## Hf1 O4 Zr1 [Pc], Ag_{Hf}, polar orthorhombic phase, Hf and Zr in alternate (001) planes, charge 0, spin 1/2, about C1 symmetry, nucleus: Zr with 7 O at 2.09 to 2.26 Å, 2.09 Å from the atom with the most spin
PBEsol on HSE06 geometries results
Voronoi spin population of the atom: -0.002 electrons

## uncoated RuAl(110) substrate, ordered monolayer of the thiol C4H10S (R-SH → RS* + ½ H2, R = butyl), surface density 5.32 molecules per nm², 2 in each cell
rev-vdW-DF2 results
remark: this kind of calculation missed its lab check; r2SCAN+rVV10's magnetism here may be an artefact; such tilts were far too large
mean tilt angle θ of the tails relative to the surface normal: 25 deg

## O vacancy in the interfacial region of orthorhombic HfO₂(100) on amorphous SiO₂, depth 3.0 Å in o-HfO₂ (from interface 1), 4-fold Hf-coordinated site
HISS results
remark: one site in one model; the same calculation in HSE06 missed its lab check
Hubbard U of the defect level, U_eff, with q = +1 as the middle charge state: 0.12 eV
Hubbard U of the defect level, U_eff, with q = 0 as the middle charge state: 1.38 eV
Hubbard U of the defect level, U_eff, with q = -1 as the middle charge state: -0.12 eV

## bare (001) surface of monoclinic HfO₂, surface Hf atom (bonded to 6 O; 0.9 Å below the adsorbate-free surface's top heavy atom) beside reacted HCOOH (split into CHO2 (on Hf) and H (on O)), surface coverage 0.95 nm⁻²
HSE06 ΔSCF on r2SCAN+rVV10 geometries results
remark: its lab check passed, but had no case like this; the surface is metastable, as it has a lower form; other products may be lower; less sure for a transition metal in a compound
Hf 4f7/2 BE shift from the substrate signal: 0.03 eV